DFT results

When a neutral Zr-on-Ag antisite defect (ZrAg) (site 2 of 2) in Cs$_{2}$Ag$_{2}$ZrS$_{3}$Se in P1 (supercell size: 36 atoms, reference: pure elements) is calculated with DFT-PBEsol, the energy of formation is 0.02 eV. We ran DFT-r2SCAN on a neutral Sr-on-La antisite in SrLaTi2O6 in Pmn21 (40-atom cell, from the pure elements) and found that its energy of formation is 0.24 eV. When a neutral Ti-on-Ga antisite (next to 8 Ga and 4 Ti) in TiNbGa6 in P4/mmm (32-atom cell, from the pure elements) is calculated with DFT-PBEsol, the energy of formation is 0.39 eV. We ran r2SCAN+D3(BJ) on a neutral vanadium-on-W antisite defect (next to 5 V and 9 W) in V$_{3}$W$_{5}$ in P4/mmm (32-atom supercell, V-rich conditions) (remark: doubtful: it includes the strain energy of another functional's geometry) and found that its energy of formation is 0.03 eV. When a neutral S-site vacancy (VS) (6-fold site) in ordered BiSbS$_{1.5}$Te$_{1.5}$ in C2/m (supercell size: 30 atoms, reference: pure elements) is calculated with DFT-r2SCAN (remark: doubtful: it includes the strain energy of another functional's geometry), the energy of formation is 2.11 eV. When a neutral Al-site vacancy (VAl) (next to 4 Al, 4 Ta and 4 Ti) in Ti$_{2}$TaAl$_{3}$ in Cmmm (supercell size: 36 atoms, reference: pure elements) is calculated with MACE-MPA-0 (machine-learned potential), the energy of formation is 2.78 eV. We ran mBEEF on a neutral Ni-on-Ti antisite defect (NiTi) (next to 4 Co, 2 Ni and 5 Si) in Ti$_{2}$CoNiSi$_{2}$ in Pmc2$_{1}$ (supercell size: 24 atoms, reference: pure elements) (remark: doubtful: it includes the strain energy of another functional's geometry) and found that its energy of formation is 1.83 eV. When a neutral In-on-Sc antisite (site 2 of 2) in Y2Sc5InN8 in P4/mmm (32-atom cell, from the pure elements) is calculated with DFT-PBEsol, the energy of formation is 4.59 eV. When a neutral Te-site vacancy (VTe) (site 4 of 9) in Bi$_{2}$InSb$_{3}$Te$_{9}$ in P3m1 (supercell size: 45 atoms, reference: pure elements) is calculated with rVV10, the energy of formation is 1.71 eV. When a neutral Sr-on-Ba antisite in Ba6Sr2Pd in Fm-3m (36-atom cell, from the pure elements) is calculated with PET-OMat-S+D3(BJ) (machine-learned potential), the energy of formation is -0.05 eV. We ran DFT-PBEsol on a neutral Cu-on-Au antisite defect (CuAu) (11-fold site) in Au$_{7}$CuAl$_{2}$ in I4/mmm (supercell size: 30 atoms, reference: pure elements) and found that its energy of formation is 0.39 eV. When a neutral Sb-site vacancy (VSb) (site 2 of 3) in Ga$_{3}$AsSb$_{2}$ in Pmm2 (supercell size: 24 atoms, reference: pure elements) is calculated with DFT-r2SCAN, the energy of formation is 2.98 eV.